DFT results

AlH(CH3) adsorbed on Al-terminated θ-CuAl2(001) precovered with 2.2 hfac per nm², 1.83 nm² cell, hfac: hexafluoroacetylacetonate | rev-vdW-DF2 (remark: the layer rearranges into a lower form than its reference; the search may have missed a lower arrangement of the layer) | shortest aluminum-aluminum bond from adsorbate to surface 2.62 Å | smallest bond length between H of the adsorbate and Al of the surface 1.71 Å | d(Al–C) in the adsorbate 1.96 Å | d(C–H) in the adsorbate 1.10 Å | d(Al–H) in the adsorbate 1.75 Å